According to transition-state theory on rev-vdW-DF2//r²SCAN+rVV10, the reaction N-H* + Ru(tmm)(CO)3 → N-Ru(CO)3(tmm·H)* (Ru(tmm)(CO)3 = tricarbonyl(trimethylenemethane)ruthenium) at a full inhibitor layer of acetylacetone (enol) (bound by Hacac + NH2* → C5H7O2* + NH3; 3.4 per nm²), less one molecule per cell, on amorphous Si3N4 surface with 4.3 NH2 nm⁻² and 4.3 NH nm⁻² (1.16 nm² cell, gas at 10 Pa) (remark: not checked against measurements; its edge-sharing tetrahedra may be unusually reactive; one patch of a glass that a learned potential made; the slab has a lower form; with estimated vibrations) has a log10 of the forward rate constant from the adsorbed state (s⁻¹) at 250 °C of -13.5.
At the transition-state theory on rev-vdW-DF2//r²SCAN+rVV10 level, the reaction GaMe3 → GaMe2* + Me* (GaMe3 = trimethylgallium) on amorphous HfO2 with 6.7 OH/nm² (1.19 nm² cell, gas at 10 Pa) (remark: this method missed its lab check on sticking probabilities; one patch of a glass that a learned potential made; with estimated vibrations) shows a log10 of the forward rate constant from the adsorbed state (s⁻¹) at 250 °C of 5.2.